Crystal; Functional; Remark; Result
C2221 BaNb2O6(021) on P-4m2 AlInP2(100) [zincblende (110)]; r2SCAN+rVV10 with HSE06 band edges; -; "VBO (BaNb₂O₆ relative to AlInP₂) -3.80 eV; CBO (BaNb₂O₆ relative to AlInP₂) -1.64 eV"
Pm-3m CsCl(110) on Pn-3m Cu2O(110); r2SCAN+rVV10 with HSE06 band edges; -; "VBO (CsCl relative to Cu₂O) -3.06 eV; CBO (CsCl relative to Cu₂O) 1.57 eV"
film of Lu₂Ti₂O₇(110) on Li₂S(110); r2SCAN+rVV10 with HSE06 band edges; -; "VBO (Lu₂Ti₂O₇ relative to Li₂S) -1.67 eV; CBO (Lu₂Ti₂O₇ relative to Li₂S) -1.72 eV"
film of CdAs₂(100) on Bi₂Se₃(0001); r2SCAN+rVV10 with HSE06 band edges; -; VBO (CdAs₂ relative to Bi₂Se₃) 0.98 eV
film of AlInN₂(100) [wurtzite (11-20)] on AlAs(110); r2SCAN+rVV10 with HSE06 band edges; -; "VBO (AlInN₂ relative to AlAs) -0.62 eV; CBO (AlInN₂ relative to AlAs) -0.08 eV"
film of WO₃(001) on KF(100); r2SCAN+rVV10 with HSE06 band edges; -; "VBO (WO₃ relative to KF) -0.82 eV; CBO (WO₃ relative to KF) -7.55 eV"
F-43m InP(100) on P-4m2 InGaP2(001) [zincblende (100)], fit 4; r2SCAN+rVV10 with HSE06 band edges; not checked against measurements; "VBO (InP relative to InGaP₂) -0.03 eV; CBO (InP relative to InGaP₂) -0.43 eV"
film of BeTe(110) on BaMgF₄(010); r2SCAN+rVV10 with HSE06 band edges; -; "VBO (BeTe relative to BaMgF₄) 6.49 eV; CBO (BeTe relative to BaMgF₄) -0.59 eV"
film of TeO₃(10-11) on AlGaN₂(010) [wurtzite (10-10)]; r2SCAN+rVV10 with HSE06 band edges; -; "VBO (TeO₃ relative to AlGaN₂) -1.19 eV; CBO (TeO₃ relative to AlGaN₂) -2.43 eV"
film of InGaP₂(100) [zincblende (110)] on Si₃Ge(112) [diamond structure (110)], fit 2; r2SCAN+rVV10 with HSE06 band edges; not checked against measurements; "VBO (InGaP₂ relative to Si₃Ge) -0.45 eV; CBO (InGaP₂ relative to Si₃Ge) 0.50 eV"
R-3m NaInSe2(10-14) on F-43m CdSe(110); r2SCAN+rVV10 with HSE06 band edges; -; "VBO (NaInSe₂ relative to CdSe) -0.30 eV; CBO (NaInSe₂ relative to CdSe) 0.09 eV"
film of OsAs₂(010) on HfSe₃(001); r2SCAN+rVV10 with HSE06 band edges; -; "VBO (OsAs₂ relative to HfSe₃) 0.10 eV; CBO (OsAs₂ relative to HfSe₃) 0.52 eV"